Simulation summary

[r²SCAN] Zr3Ta3N (space group Fd-3m): shear modulus G = 56 GPa, Young's modulus of elasticity = 150 GPa
[r²SCAN] GeAs4O12 (space group Pbcn): shear modulus G = 50 GPa, Young's modulus of elasticity = 119 GPa
[r²SCAN] BaSrCe2O6 (space group P21/m): shear modulus G = 52 GPa, Young's modulus of elasticity = 137 GPa
[r²SCAN] CaMg3(CO3)4 (space group R-3): shear modulus G = 57 GPa, Young's modulus of elasticity = 146 GPa
[r2SCAN+rVV10] calcium monotelluride (space group F-43m): shear modulus G = 3.6 GPa, Young's modulus of elasticity = 10.3 GPa
[r²SCAN] SrTa4O11 (space group P6322): shear modulus G = 37 GPa, Young's modulus of elasticity = 103 GPa
[r²SCAN] Y4Zr3O12 (space group P-1): shear modulus G = 81 GPa, Young's modulus of elasticity = 210 GPa
[r²SCAN] Pr2C2H (space group C2/c): shear modulus G = 29 GPa, Young's modulus of elasticity = 75 GPa
[PBEsol] PrRe4Si2 (space group Cmmm): shear modulus G = 110 GPa, Young's modulus of elasticity = 274 GPa
[r²SCAN] TiTa3B4 (space group Pmm2): shear modulus G = 222 GPa, Young's modulus of elasticity = 527 GPa
[r²SCAN] Ir3Ge2 (space group Cmcm): shear modulus G = 99 GPa, Young's modulus of elasticity = 263 GPa
[r²SCAN] Y2Cu2In (space group P4/mbm): shear modulus G = 33 GPa, Young's modulus of elasticity = 87 GPa
[r2SCAN+U] BaCu(AsO4)F (space group P212121): shear modulus G = 33 GPa, Young's modulus of elasticity = 87 GPa
[r²SCAN] InGaSnO5 (space group P2/m): shear modulus G = 65 GPa, Young's modulus of elasticity = 170 GPa
[r²SCAN] CsUNbO6 (space group P21/c): shear modulus G = 17 GPa, Young's modulus of elasticity = 44 GPa
[r2SCAN+rVV10] Na3Y3(BO3)4 (space group P63mc): shear modulus G = 43 GPa, Young's modulus of elasticity = 109 GPa
[r²SCAN] Ti2NbSn (space group Cmcm): shear modulus G = 61 GPa, Young's modulus of elasticity = 159 GPa
[r²SCAN] Sc3FeAl3Ge2 (space group P-62m): shear modulus G = 84 GPa, Young's modulus of elasticity = 198 GPa
[r2SCAN+U] V4O9 (space group Pnma): shear modulus G = 46 GPa, Young's modulus of elasticity = 123 GPa
[r²SCAN] Ti2CuGe4 (space group Cmcm): shear modulus G = 81 GPa, Young's modulus of elasticity = 198 GPa
[r2SCAN+U+rVV10] Cu2CoTeO6 (space group Ibca): shear modulus G = 67 GPa, Young's modulus of elasticity = 177 GPa
[r2SCAN+U] β-Na2CuP2O7: shear modulus G = 27 GPa, Young's modulus of elasticity = 69 GPa
[r²SCAN] Y5CuTe4 (space group I4/m): shear modulus G = 34 GPa, Young's modulus of elasticity = 86 GPa
[r2SCAN+U] Li2SrHfF8 (space group I-4), spin polarization neglected: shear modulus G = 28.6 GPa, Young's modulus of elasticity = 76.2 GPa
[r²SCAN] In3GeO6 (space group Cmc21): shear modulus G = 46 GPa, Young's modulus of elasticity = 125 GPa
[r²SCAN] Mg8V5O16 (space group P1): shear modulus G = 90 GPa, Young's modulus of elasticity = 228 GPa
[r²SCAN] cubic antiperovskite Ca3PN: shear modulus G = 58 GPa, Young's modulus of elasticity = 136 GPa
[r²SCAN] LiCd2InSe4 (space group Cm): shear modulus G = 15 GPa, Young's modulus of elasticity = 39 GPa
[r2SCAN+U] Cr2O3(PO4) (space group P21): shear modulus G = 34 GPa, Young's modulus of elasticity = 83 GPa
[r²SCAN] Li6ZnO4 (space group P42/nmc): shear modulus G = 66 GPa, Young's modulus of elasticity = 160 GPa
[r²SCAN] ordered YTe0.25Se0.75 (space group P63/mmc): shear modulus G = 36 GPa, Young's modulus of elasticity = 93 GPa
[r2SCAN+U] AgMn2(PO4)2 (space group P-1): shear modulus G = 30 GPa, Young's modulus of elasticity = 80 GPa